Ag2Zn3F8 (space group C2/m), electrons / HSE06 + spin-orbit coupling / thermopower S with 1e+18 carriers/cm³ at 900 K -549 uV/K / thermopower S with 1e+19 carriers/cm³ at 900 K -352 uV/K / thermopower S with 1e+20 carriers/cm³ at 900 K -167 uV/K
Rh3ScC (space group Pm-3m, No. 221), n-type carriers / r2SCAN + spin-orbit coupling (remark: The undoped crystal's own electrons and holes change the coefficient by 10 μV/K or more up to 10²¹ per cm³ at 300 K, up to 10²¹ at 600 K and up to 10²¹ at 900 K, and the second set's often at heavier doping and lower temperature too. Those values, of which some even have their sign reversed, hang on the overlap, and on giving electrons and holes the same relaxation time. r2SCAN can close a real gap. HSE06 gives these bands no gap) / thermopower S with 1e+18 carriers/cm³ at 900 K 37 uV/K / thermopower S with 1e+19 carriers/cm³ at 900 K 36 uV/K / thermopower S with 1e+20 carriers/cm³ at 900 K 25 uV/K / thermopower S with 1e+21 carriers/cm³ at 900 K -62 uV/K
Be2Rb2Si2O7 (space group Pnn2, No. 34), p-type transport / HSE06 + spin-orbit coupling / thermopower S with 1e+18 carriers/cm³ at 900 K 825 uV/K / thermopower S with 1e+19 carriers/cm³ at 900 K 627 uV/K / thermopower S with 1e+20 carriers/cm³ at 900 K 429 uV/K / thermopower S with 1e+21 carriers/cm³ at 900 K 236 uV/K
AgKF4 (space group I4/mcm, No. 140), n-type carriers / r2SCAN + spin-orbit coupling (remark: The electrons are so heavy that they may hop rather than move in bands, which the calculation assumes) / thermopower S with 1e+18 carriers/cm³ at 900 K -833 uV/K / thermopower S with 1e+19 carriers/cm³ at 900 K -634 uV/K / thermopower S with 1e+20 carriers/cm³ at 900 K -436 uV/K / thermopower S with 1e+21 carriers/cm³ at 900 K -235 uV/K
Sr2InSbO6 (space group P21/c), electrons / r2SCAN + spin-orbit coupling / thermopower S with 1e+18 carriers/cm³ at 900 K -511 uV/K / thermopower S with 1e+19 carriers/cm³ at 900 K -315 uV/K / thermopower S with 1e+20 carriers/cm³ at 900 K -137 uV/K
C6H4CdN4S2 (space group P21/m), holes / HSE06 + spin-orbit coupling / thermopower S with 1e+18 carriers/cm³ at 900 K 768 uV/K / thermopower S with 1e+19 carriers/cm³ at 900 K 570 uV/K / thermopower S with 1e+20 carriers/cm³ at 900 K 372 uV/K / thermopower S with 1e+21 carriers/cm³ at 900 K 173 uV/K
wurtzite BP (space group P63mc, No. 186), p-type transport / HSE06 + spin-orbit coupling / thermopower S with 1e+18 carriers/cm³ at 900 K 587 uV/K / thermopower S with 1e+19 carriers/cm³ at 900 K 390 uV/K / thermopower S with 1e+20 carriers/cm³ at 900 K 202 uV/K / thermopower S with 1e+21 carriers/cm³ at 900 K 71 uV/K
BaSi2P2 (space group P42mc, No. 105), p-type transport / r2SCAN + spin-orbit coupling (remark: The undoped crystal's own electrons and holes change the coefficient by 10 μV/K or more up to 10¹⁸ per cm³ at 900 K, and the second set's often at heavier doping and lower temperature too. Those values hang on the gap, and on giving electrons and holes the same relaxation time. r2SCAN usually makes a gap too narrow. HSE06 gives these bands a gap of 1.33 eV) / thermopower S with 1e+18 carriers/cm³ at 900 K 470 uV/K / thermopower S with 1e+19 carriers/cm³ at 900 K 315 uV/K / thermopower S with 1e+20 carriers/cm³ at 900 K 148 uV/K / thermopower S with 1e+21 carriers/cm³ at 900 K 77 uV/K
VMgBiO5 (space group P21/c, No. 14), n-type carriers / HSE06 + spin-orbit coupling / thermopower S with 1e+18 carriers/cm³ at 900 K -792 uV/K / thermopower S with 1e+19 carriers/cm³ at 900 K -594 uV/K / thermopower S with 1e+20 carriers/cm³ at 900 K -395 uV/K / thermopower S with 1e+21 carriers/cm³ at 900 K -194 uV/K
ordered Sr0.25Ca0.75O (space group Pm-3m, No. 221), p-type transport / HSE06 + spin-orbit coupling / thermopower S with 1e+18 carriers/cm³ at 900 K 843 uV/K / thermopower S with 1e+19 carriers/cm³ at 900 K 644 uV/K / thermopower S with 1e+20 carriers/cm³ at 900 K 447 uV/K / thermopower S with 1e+21 carriers/cm³ at 900 K 254 uV/K
SnHgAg2Se2S2 (space group C2, No. 5), p-type transport / r2SCAN + spin-orbit coupling (remark: The undoped crystal's own electrons and holes change the coefficient by 10 μV/K or more up to 10¹⁸ per cm³ at 300 K, up to 10¹⁹ at 600 K and up to 10²⁰ at 900 K, and the second set's often at heavier doping and lower temperature too. Those values, of which some even have their sign reversed, hang on the gap, and on giving electrons and holes the same relaxation time. r2SCAN usually makes a gap too narrow. HSE06 gives these bands a gap of 0.74 eV) / thermopower S with 1e+18 carriers/cm³ at 900 K -88 uV/K / thermopower S with 1e+19 carriers/cm³ at 900 K -11 uV/K / thermopower S with 1e+20 carriers/cm³ at 900 K 302 uV/K / thermopower S with 1e+21 carriers/cm³ at 900 K 170 uV/K
ordered Cd0.5Zn0.5Te0.5Se0.5 (space group Cc, No. 9), p-type transport / r2SCAN + spin-orbit coupling / thermopower S with 1e+18 carriers/cm³ at 900 K 637 uV/K / thermopower S with 1e+19 carriers/cm³ at 900 K 442 uV/K / thermopower S with 1e+20 carriers/cm³ at 900 K 254 uV/K / thermopower S with 1e+21 carriers/cm³ at 900 K 106 uV/K
SnMgF6 (space group R-3, No. 148), p-type transport / r2SCAN + spin-orbit coupling (remark: The holes are so heavy that they may hop rather than move in bands, which the calculation assumes) / thermopower S with 1e+18 carriers/cm³ at 900 K 938 uV/K / thermopower S with 1e+19 carriers/cm³ at 900 K 739 uV/K / thermopower S with 1e+20 carriers/cm³ at 900 K 541 uV/K / thermopower S with 1e+21 carriers/cm³ at 900 K 342 uV/K
Ca4MgSe5 (space group R-3m), electrons / HSE06 + spin-orbit coupling / thermopower S with 1e+18 carriers/cm³ at 900 K -630 uV/K / thermopower S with 1e+19 carriers/cm³ at 900 K -432 uV/K / thermopower S with 1e+20 carriers/cm³ at 900 K -238 uV/K / thermopower S with 1e+21 carriers/cm³ at 900 K -76 uV/K
AlBiBr6 (space group P-1, No. 2), n-type carriers / HSE06 + spin-orbit coupling / thermopower S with 1e+18 carriers/cm³ at 900 K -682 uV/K / thermopower S with 1e+19 carriers/cm³ at 900 K -483 uV/K / thermopower S with 1e+20 carriers/cm³ at 900 K -284 uV/K / thermopower S with 1e+21 carriers/cm³ at 900 K -71 uV/K
Hg2SO4 (space group P2/c, No. 13), p-type transport / HSE06 + spin-orbit coupling / thermopower S with 1e+18 carriers/cm³ at 900 K 573 uV/K / thermopower S with 1e+19 carriers/cm³ at 900 K 376 uV/K / thermopower S with 1e+20 carriers/cm³ at 900 K 190 uV/K / thermopower S with 1e+21 carriers/cm³ at 900 K 70 uV/K
Al5P3S3 (space group Pmm2, No. 25), p-type transport / HSE06 + spin-orbit coupling / thermopower S with 1e+18 carriers/cm³ at 900 K 714 uV/K / thermopower S with 1e+19 carriers/cm³ at 900 K 515 uV/K / thermopower S with 1e+20 carriers/cm³ at 900 K 316 uV/K / thermopower S with 1e+21 carriers/cm³ at 900 K 116 uV/K
1:2 ordered perovskite Nb2MgBa3O9, p-type transport / r2SCAN + spin-orbit coupling / thermopower S with 1e+18 carriers/cm³ at 900 K 842 uV/K / thermopower S with 1e+19 carriers/cm³ at 900 K 643 uV/K / thermopower S with 1e+20 carriers/cm³ at 900 K 445 uV/K / thermopower S with 1e+21 carriers/cm³ at 900 K 246 uV/K
Y2GeO5 (space group C2/c, No. 15), n-type carriers / r2SCAN + spin-orbit coupling / thermopower S with 1e+18 carriers/cm³ at 900 K -542 uV/K / thermopower S with 1e+19 carriers/cm³ at 900 K -346 uV/K / thermopower S with 1e+20 carriers/cm³ at 900 K -163 uV/K
PdCa2BaO5 (space group Immm, No. 71), n-type carriers / HSE06 + spin-orbit coupling / thermopower S with 1e+18 carriers/cm³ at 900 K -665 uV/K / thermopower S with 1e+19 carriers/cm³ at 900 K -470 uV/K / thermopower S with 1e+20 carriers/cm³ at 900 K -278 uV/K / thermopower S with 1e+21 carriers/cm³ at 900 K -93 uV/K
tetragonal zircon VBiO4 (space group I41/amd, No. 141), p-type transport / HSE06 + spin-orbit coupling / thermopower S with 1e+18 carriers/cm³ at 900 K 707 uV/K / thermopower S with 1e+19 carriers/cm³ at 900 K 509 uV/K / thermopower S with 1e+20 carriers/cm³ at 900 K 314 uV/K / thermopower S with 1e+21 carriers/cm³ at 900 K 139 uV/K
Li8PtO6 (space group R-3), holes / HSE06 + spin-orbit coupling (remark: The holes are so heavy that they may hop rather than move in bands, which the calculation assumes) / thermopower S with 1e+18 carriers/cm³ at 900 K 832 uV/K / thermopower S with 1e+19 carriers/cm³ at 900 K 634 uV/K / thermopower S with 1e+20 carriers/cm³ at 900 K 435 uV/K / thermopower S with 1e+21 carriers/cm³ at 900 K 233 uV/K
Cs3TiF7 (space group P4/mbm), holes / HSE06 + spin-orbit coupling / thermopower S with 1e+18 carriers/cm³ at 900 K 854 uV/K / thermopower S with 1e+19 carriers/cm³ at 900 K 656 uV/K / thermopower S with 1e+20 carriers/cm³ at 900 K 457 uV/K / thermopower S with 1e+21 carriers/cm³ at 900 K 256 uV/K
Ag6CrSiO8 (space group I41/amd), electrons / HSE06 + spin-orbit coupling / thermopower S with 1e+18 carriers/cm³ at 900 K -327 uV/K / thermopower S with 1e+19 carriers/cm³ at 900 K -358 uV/K / thermopower S with 1e+20 carriers/cm³ at 900 K -182 uV/K